layer of adsorbed cyclopentadienyl (Cp) on the Al-terminated (10-11) surface of Ni2Al3, simulation cell of 1.21 nm² in the surface plane by rev-vdW-DF2 → Φ at 0.8 adsorbates per nm² 3.84 eV, average Bader charge per adsorbate at a coverage of 0.8 nm⁻² -1.93 e, Φ at 1.7 adsorbates per nm² 3.89 eV, average Bader charge per adsorbate at a coverage of 1.7 nm⁻² -1.89 e, Φ at 2.5 adsorbates per nm² 3.76 eV, average Bader charge per adsorbate at a coverage of 2.5 nm⁻² -1.55 e
initially bare Ag(111), after adsorbing 4.6 O per nm², 0.86 nm² cell by r²SCAN+rVV10 (remark: a rebuilt layer, which a real surface needn't reach; this method missed its lab check on level shifts) → electronic work function 5.65 eV, work-function difference, modified minus unmodified surface 1.14 eV
an adlayer of CH3C on Al/Cu-terminated θ-CuAl2(101), 1.41 nm² cell by rev-vdW-DF2 (remark: the surface itself rearranges) → Φ at 2.8 adsorbates per nm² 4.30 eV, average Bader charge per adsorbate at a coverage of 2.8 nm⁻² -1.69 e, Φ at 4.3 adsorbates per nm² 4.23 eV, average Bader charge per adsorbate at a coverage of 4.3 nm⁻² -1.73 e, Φ at 5.7 adsorbates per nm² 4.23 eV, average Bader charge per adsorbate at a coverage of 5.7 nm⁻² -1.68 e
Au [Fm-3m], free-standing 0.71 nm thick (111) film, 3 atomic layers, with 6.8 F atoms/nm² adsorbed in an ordered layer on the top face by RPBE on rescaled r²SCAN geometries (remark: this method missed its lab check on elements' work functions) → electron work function W, mean of the top and bottom sides 6.09 eV
Nb3Al [Pm-3n], free-standing 0.77 nm diameter [111] nanowire, 24 atoms per repeat, as Al6Nb18 by r²SCAN (remark: this method missed its lab check on elements' work functions; magnetic here, unlike the bulk, perhaps spuriously) → workfunction ϕ 3.49 eV
NiSi [Pnma], free-standing 3 nm thick (010) film, 18 atomic layers, with 3.5 N atoms/nm² adsorbed in an ordered layer on the top face by PBEsol on rescaled r²SCAN geometries (remark: this method missed its lab check on elements' work functions) → electron work function W, mean of the top and bottom sides 4.76 eV
TaSi2 (tantalum disilicide) [P6222], self-supporting film (orientation (10-11), thickness 0.43 nm), 11-atomic-layer slab with two Si-terminated surfaces, each cleaved 0.67 Å above the underlying Si layer by RPBE on rescaled r²SCAN geometries (remark: this method missed its lab check on elements' work functions) → workfunction ϕ 4.82 eV
HfSi2 (hafnium disilicide) [Cmcm], isolated [001] wire in vacuum, 0.82 nm in diameter,, 12-atom Hf4Si8 repeat unit by r²SCAN (remark: this method missed its lab check on elements' work functions; magnetic here, unlike the bulk, perhaps spuriously) → workfunction ϕ 4.14 eV
Al3Sc [Pm-3m], free-standing 3.07 nm thick (111) film, 13 atomic layers, with 3.5 O atoms/nm² adsorbed in an ordered layer on the top face by r²SCAN (remark: this method missed its lab check on elements' work functions) → electron work function W, mean of the top and bottom sides 4.30 eV
CH3O(ads) on RuAl(110), mixed Al–Ru termination, simulation cell of 1.01 nm² in the surface plane by rev-vdW-DF2 (remark: the surface itself rearranges; at best metastable in rev-vdW-DF2; may be far too high, as forms that rebuild the surface were set aside) → Φ at 12.8 adsorbates per nm² 3.52 eV, average Bader charge per adsorbate at a coverage of 12.8 nm⁻² -0.68 e
adlayer of Cp on Si/Ti-terminated Ti5Si3(0001), simulation cell of 1.44 nm² in the surface plane by rev-vdW-DF2 → Φ at 2.1 adsorbates per nm² 3.70 eV, average Bader charge per adsorbate at a coverage of 2.1 nm⁻² -0.75 e, Φ at 3.5 adsorbates per nm² 4.39 eV, average Bader charge per adsorbate at a coverage of 3.5 nm⁻² -0.63 e, Φ at 4.2 adsorbates per nm² 4.52 eV, average Bader charge per adsorbate at a coverage of 4.2 nm⁻² -0.59 e
HfN (hafnium mononitride) [Fm-3m], self-supporting film (orientation (110), thickness 0.64 nm), number of atomic layers N = 4 by r²SCAN (remark: this method missed its lab check on elements' work functions; magnetic here, unlike the bulk, perhaps spuriously) → workfunction ϕ 3.77 eV
TaC (tantalum monocarbide) [Fm-3m], isolated [110] wire in vacuum, 0.6 nm in diameter,, 8-atom Ta4C4 repeat unit by PBEsol on rescaled r²SCAN geometries (remark: this method missed its lab check on elements' work functions; counted from a Fermi level inside its gap) → workfunction ϕ 3.97 eV
initially bare ZrN(100), after adsorbing 9.5 I per nm², 0.84 nm² cell by r²SCAN+rVV10 → electronic work function 4.63 eV, work-function difference, modified minus unmodified surface 2.35 eV
TaN (tantalum mononitride) [Fm-3m], isolated [111] wire in vacuum, 0.42 nm in diameter,, 10-atom Ta5N5 repeat unit by r²SCAN (remark: this method missed its lab check on elements' work functions; counted from a Fermi level inside its gap) → workfunction ϕ 3.70 eV
initially clean Rh(111) after adsorption of 12.1 I atoms per nm², lateral cell area of 0.75 nm² by rev-vdW-DF2//r²SCAN+rVV10 (remark: a rebuilt layer, which a real surface needn't reach; r2SCAN+rVV10 missed its lab check on level shifts; r2SCAN+rVV10's magnetism here may be an artefact) → electronic work function 5.95 eV, work-function difference, modified minus unmodified surface 0.51 eV
restructured form of adsorbate-free C54-TiSi2(001) after adsorbing 7.7 I per nm², lateral cell area of 1.57 nm² by rev-vdW-DF2//r²SCAN+rVV10 (remark: a rebuilt layer, which a real surface needn't reach) → electronic work function 5.10 eV, work-function difference, modified minus unmodified surface 0.52 eV
Ir (iridium) [Fm-3m], self-supporting film (orientation (110), thickness 3.95 nm), number of atomic layers N = 29 by PBEsol on rescaled r²SCAN geometries (remark: this method missed its lab check on elements' work functions) → workfunction ϕ 5.03 eV